Simulation summary

Crystal & Case & Method & Remark & Result \\
\hline
cleavage of the Ge–Ge bond in the Ge cluster model GeH$_{2}$(GeH$_{3}$)-GeH$_{3}$ by aqueous HF$_{2}$⁻ & with 3 extra water molecules treated explicitly, 1 mol L⁻¹ etchant, direct pathway involving no adduct & ωB97M-V/SMD//B3LYP-D4 & this method missed its lab check; the change with temperature is unreliable; a lower path may exist; ωB97M-V's barriers for Ge and SiGe are far above those from measured etch rates & free energy of activation ΔG$_{act}$ (80 °C, max. rise from reactants or any prior minimum) 153.4 kJ/mol; log10(k$_{Eyring}$/s⁻¹) per bond at 80 °C with 1 mol/L etchant -9.8 \\
aqueous-phase scission of the germanium–silicon bond in GeH$_{3}$-SiH$_{3}$ (a molecular model for SiGe) by HF & with 3 extra water molecules treated explicitly, 1 mol L⁻¹ etchant, direct pathway involving no adduct & ωB97M-V/SMD//B3LYP-D4 & this method missed its lab check; the change with temperature is unreliable; ωB97M-V's barriers for Ge and SiGe are far above those from measured etch rates & free energy of activation ΔG$_{act}$ (80 °C, max. rise from reactants or any prior minimum) 177.0 kJ/mol; log10(k$_{Eyring}$/s⁻¹) per bond at 80 °C with 1 mol/L etchant -13.3 \\
aqueous cleavage of the Si-Si bond of SiH2-SiH2 in the ring SiH2(SiH2)3 (a cluster model of amorphous silicon) by F⁻ & 3 additional explicit water molecules, 1 M etchant, associative mechanism & ωB97M-V/SMD//B3LYP-D4 & this method missed its lab check; the change with temperature is unreliable & free energy of activation ΔG$_{act}$ (80 °C, max. rise from reactants or any prior minimum) 60.2 kJ/mol; log10(k$_{Eyring}$/s⁻¹) per bond at 80 °C with 1 mol/L etchant 4.0 \\
hydrolytic Si–N scission mediated by aqueous NH$_{3}$ in a Si(NHSiH$_{3}$)$_{2}$(OH)-NHSiH$_{3}$ cluster representing silicon nitride & 3 additional explicit water molecules, 1 M etchant, associative mechanism & ωB97M-V/SMD//B3LYP-D4 & this method missed its lab check; the change with temperature is unreliable; ωB97M-V's Si-N barriers are far below those from measured etch rates & free energy of activation ΔG$_{act}$ (80 °C, max. rise from reactants or any prior minimum) 83.3 kJ/mol; log10(k$_{Eyring}$/s⁻¹) per bond at 80 °C with 1 mol/L etchant 0.5 \\
oxidation of the Ge-H bond in the SiGe cluster model GeH(SiH$_{3}$)$_{2}$-H by aqueous peracetic acid & etchant conc. 1 M, single-step oxidation, 3 added explicit H₂O & ωB97M-V/SMD//B3LYP-D4 & this method missed its lab check; the change with temperature is unreliable; B3LYP-D4 and ωB97M-V disagree, so the saddle may be misplaced; probably too high, as this functional overestimates saddles with a long O-O bond; ωB97M-V's barriers for Ge and SiGe are far above those from measured etch rates & free energy of activation ΔG$_{act}$ (80 °C, max. rise from reactants or any prior minimum) 140.9 kJ/mol; log10(k$_{Eyring}$/s⁻¹) per bond at 80 °C with 1 mol/L etchant -8.0 \\
Si-N bond breaking by acid hydrolysis (H$_{3}$O⁺ in water, Si3N4 cluster model Si(OH)$_{2}$F-NHSiH$_{3}$) & 3 additional explicit water molecules, 1 M etchant, associative mechanism & ωB97M-V/SMD//B3LYP-D4 & this method missed its lab check; the change with temperature is unreliable; ωB97M-V's Si-N barriers are far below those from measured etch rates & free energy of activation ΔG$_{act}$ (80 °C, max. rise from reactants or any prior minimum) 57.9 kJ/mol; log10(k$_{Eyring}$/s⁻¹) per bond at 80 °C with 1 mol/L etchant 4.3; free energy of activation ΔG$_{act}$ (160 °C, max. rise from reactants or any prior minimum) 74.0 kJ/mol; log10(k$_{Eyring}$/s⁻¹) per bond at 160 °C with 1 mol/L etchant 4.0 \\
Si-N bond breaking by HF(aq) plus H$_{3}$O⁺(aq) in SiCN modeled as a Si(CH$_{3}$)(OH)$_{2}$-NHSiH$_{3}$ cluster & 3 more waters included explicitly, 1 mol dm⁻³ etchant with its components already associated, proceeds associatively & ωB97M-V/SMD//B3LYP-D4 & this method missed its lab check; the change with temperature is unreliable; ωB97M-V's Si-N barriers are far below those from measured etch rates & free energy of activation ΔG$_{act}$ (80 °C, max. rise from reactants or any prior minimum) 31.7 kJ/mol; lg(k/s⁻¹) per bond from Eyring theory at 80 °C and c(preassociated etchant) = 1 mol/L 8.2 \\
the aqueous oxidation of the Si-Si bond of SiH2(OH)-SiH2CH3 (a cluster model of carbon-doped silicon) by H2O2 & 3 further explicit waters, etchant at 1 mol/L, multistep oxidation & ωB97M-V/SMD//B3LYP-D4 & this method missed its lab check; the change with temperature is unreliable & free energy of activation ΔG$_{act}$ (80 °C, max. rise from reactants or any prior minimum) 125.6 kJ/mol; log10(k$_{Eyring}$/s⁻¹) per bond at 80 °C with 1 mol/L etchant -5.7 \\